Computed values

compound & space group & case & functional & remark & result & experiment \\
\hline
Cd$_{2}$RhAl$_{3}$ & R-3m & at a pressure of 10 GPa & PBEsol+DMFT & - & calculated electronic band gap 0.00 eV & - \\
C$_{28}$H$_{14}$F$_{2}$N$_{4}$ & P-1 & - & r2SCAN+D3(BJ) & - & E$_{form}$ -0.04 eV per atom & - \\
TiMoSi$_{2}$C$_{4}$ & P3m1 & - & GGA-PBEsol & - & B$_{0}$ 205 GPa & - \\
W$_{2}$NbGe$_{2}$ & P4/mbm & - & revTPSS & - & density of states within about 0.2 eV of the Fermi energy 0.756 states/eV per atom & - \\
In$_{4}$NAs$_{3}$ & P3m1 & at the lattice parameters of In$_{4}$NP$_{3}$ & HSE06 & - & calculated electronic band gap 0.00 eV & - \\
SrPbTe$_{2}$ & P4/mmm & - & optB88-vdW & - & B$_{0}$ 39 GPa & - \\
HfZrTaTe$_{6}$ & Cm & - & optB88-vdW & - & calculated electronic band gap 0.00 eV & - \\
Y9ZnGa2 & Cmmm & - & SevenNet-0 (machine-learned potential) & - & cell volume per atom 28.2 A^3/atom & - \\
tetrachlorosilane (SiCl$_{4}$) & I-43m & - & HSE06+D3 & - & calculated lowest direct bandgap 7.677 eV; elastic modulus C$_{11}$ 2.41 GPa; elastic modulus C$_{12}$ 3.21 GPa; elastic modulus C$_{44}$ 3.23 GPa & - \\
iron monosilicide (FeSi) & Pm-3m & uniaxial [001] strain of -1% & r²SCAN & - & mass density 6.915 g/cm³; average nearest-neighbor distance 2.357 Å; min. Si–1NN distance 2.357 Å; d$_{max}$ from Si to its first coordination shell 2.357 Å; average transverse strain 0.222 % & unstrained FeSi (P213): density = 6.16 g/cm³ (X-ray) \\
Zr$_{2}$CoZn & P4/mmm & - & HSE06 & not the ground state; doubtful; without LO-TO splitting & highest optical phonon frequency at Γ 221 cm-1 & - \\
IrCuAl & Imma & at the lattice parameters of CoCuAl & HISS & - & density of states within about 0.2 eV of the Fermi energy 0.391 states/eV per atom & - \\
Na2AlScTe4 & P2/m & - & PET-OMat-S (machine-learned potential) & - & softest optical mode frequency at q = 0 (negative if unstable) 48.55 cm-1 & - \\
mercury dichloride (HgCl$_{2}$) & Cmc2$_{1}$ & at the lattice parameters of HgBr$_{2}$ & LDA & - & electron effective mass m* 0.62 m_e & - \\
SrCd2YTe4 & P2/m & - & HSE06 & - & B$_{0}$ 37 GPa & - \\
M'-LuTaO4 & P2/c & +1% biaxial strain in the (100) plane & HSEsol & - & calculated lowest direct bandgap 5.941 eV & - \\
Hf$_{2}$Mn & I4/mmm & at the lattice parameters of Ta$_{2}$Mn & HSE06 & - & elastic Debye temperature θ$_{D}$ 343.5 K & - \\
NaCuBi$_{2}$O$_{2}$Se$_{2}$ & P-4m2 & - & r²SCAN & - & E$_{form}$ -0.86 eV per atom & - \\
ordered In$_{0.5}$Sc$_{0.5}$BN$_{2}$ & P3m1 & - & vdW-DF & - & calculated lowest direct bandgap 1.186 eV & - \\
C$_{18}$H$_{10}$Cl$_{2}$ & P-1 & at a pressure of 4 GPa & TASK & - & m$_{h}$* (harmonic average over directions) 2.046 m_e & - \\
WRu2Zn & P4/mmm & - & RPA@r2SCAN & doubtful: it includes the strain energy of another functional's geometry & E$_{form}$ -0.10 eV per atom & - \\
AlIn$_{2}$Se$_{3}$ & P1 & ε = +3.6% along [010], all other strain components zero & GLLB-SC & - & calculated lowest direct bandgap 1.646 eV & - \\
ZnIn$_{2}$GeO$_{6}$ & R3 & ε = -2.4% along [0001], all other strain components zero & G0W0+BSE & - & real part of the complex refractive index at 589 nm with excitonic effects 2.090 & - \\
GaAl2P3 & P3m1 & +1.6% uniaxial strain along [0001] & HSE06 & - & calculated lowest direct bandgap 2.953 eV & - \\
Mn$_{4}$GaTl & Cmmm & - & GGA-PBEsol & - & cell volume per atom 12.9 A^3/atom & - \\
Heusler MnPd$_{2}$In & - & biaxially strained by +1% in the (001) plane & r²SCAN & - & calculated electronic band gap 0.00 eV & - \\
Ag$_{3}$NbSeTe$_{3}$ & Ima2 & - & HSE06 & - & cell volume per atom 33.2 A^3/atom & - \\
WTeO$_{6}$ & Cmmm & - & r²SCAN & - & cell volume per atom 14.6 A^3/atom & - \\
zinc-blende Si$_{0.5}$Sn$_{0.5}$ & - & - & WC & doubtful: it includes the strain energy of another functional's geometry & relative energy E$_{rel}$ (reference: P3m1 structure) 2.42 meV/atom & - \\
HfTa$_{2}$VC$_{3}$ & R3m & biaxially strained by -1% in the (0001) plane & MACE-MPA-0 (machine-learned potential) & - & ΔE vs. the undeformed cell 4.110 meV/atom; ⟨σ$_{∥}$⟩ (tension positive) -5.540 GPa & - \\
Pu$_{3}$Al & P4mm & - & r²SCAN & - & net magnetic moment μ 0.00 Bohr magnetons per atom & - \\
Cs$_{2}$PbHfSe$_{4}$ & P2/m & - & HSE06 & - & calculated lowest direct bandgap 1.397 eV & - \\